Compound & Symmetry & Case & Theory & Magnetization M [μ_B/atom] \\
\hline
CHgMn$_6$NZn & P4mm, #99 & (1+1) SL & SCAN & 1.98 \\
FeGe$_2$MnNi$_2$ & P-6m2, #187 & (2+2) SL & GGA-PBE & 0.88 \\
CoIr & P-6m2 & 3 + 3 superlattice & WC & 0.82 \\
VGeO4 & Cmmm & 1 + 1 superlattice & r²SCAN & 0.17 \\